Computed values

Within r2SCAN meta-GGA, Ge9La15O [#186] is found to have a compression modulus of 54 GPa. LaO6SnTa [#7] was studied in r2SCAN+rVV10, where its calculated density equals 7.52 g/cm³, its energy above the lowest-energy combination of other phases equals 38 meV atom⁻¹ and its cohesive energy (E_coh) equals 6.67 eV atom⁻¹. Within r2SCAN meta-GGA, GaPt2V [#139] is found to have a compression modulus of 208 GPa. Within r2SCAN+rVV10, Br6Co2Sn [#107] is found to have a volume of 29.6 Å³/atom. ZnSnSb2 (zinc tin antimonide) [#160] was studied in r2SCAN+rVV10, where its G equals 24 GPa and its Young modulus equals 61 GPa. Within r2SCAN+U, Al3Cr2Cu5O10 [#12] is found to have a volume of 10.3 Å³/atom. Within r2SCAN meta-GGA, AlGe3N5 [#36] is found to have a volume of 12.0 Å³/atom. Within r2SCAN meta-GGA, Co5Cu4Se8 [#123] is found to have a volume of 17.8 Å³/atom. SnGe2O5 [P-1] was studied in r2SCAN+rVV10, where its calculated density equals 5.87 g/cm³, its energy above the lowest-energy combination of other phases equals 52 meV atom⁻¹ and its cohesive energy (E_coh) equals 4.98 eV atom⁻¹. CuO5Sc3 [#187] was studied in r2SCAN meta-GGA, where its E_f equals -3.20 eV atom⁻¹. InSiPS2 [P63/mmc] was studied in r2SCAN+rVV10, where its calculated density equals 3.97 g/cm³, its energy above the lowest-energy combination of other phases equals 300 meV atom⁻¹, its cohesive energy (E_coh) equals 3.73 eV atom⁻¹ and its total DOS at the Fermi energy equals 0.24 per eV per atom. Within r2SCAN meta-GGA, MgTa [P4/nmm] is found to have an E_f of 0.08 eV atom⁻¹.